Computed values

(0 0 1)-oriented chromous bromide surface (No. 136), 3.7 Å thick | PBEsol | net magnetic moment μ: 1.33 μB per atom